Computed values

At the PET-OMat-S (machine-learned potential) level, Li18Si7Ge [P3m1] shows a speed of sound (shear waves, polycrystal) of 4.153 km s⁻¹ and a Debye temperature from elastic wave velocities of 553.8 K.
According to PBE, a titanium dioxide(10-11) slab [P6222] (3.9 Å film) has a computed band-gap energy of 2.64 eV. When bulk TiO2 (phase not stated) is measured, the band gap is 3.1 eV (approximate).
According to r2SCAN, a magnesium phosphide(111) slab [Pn-3m] (3.5 Å film) has an ionization potential of 4.34 eV.
According to MEAM (force field), a MnFe5(100) slab [P2/m] (4.8 Å film) has a surface formation energy of 2.29 J/m².